Simulation summary

Compound  Space group  Case  Theory  Remark  Binding energy to the dislocation (positive = attractive) at a Fermi level 0.08 eV above the VBM [eV]  Binding energy to the dislocation (positive = attractive) at a Fermi level 0.59 eV above the VBM [eV]
Si  Fd-3m  interstitial Ni at the 90° Shockley partial, Burgers vector 1/6⟨112⟩, line along ⟨110⟩, glide plane (111), core structure: glide set, with the single-period reconstruction, one defect per 15.4 Å of line  DFT (r2SCAN)  this method missed its lab check; the clean core has a lower form, which was corrected for  0.66  0.66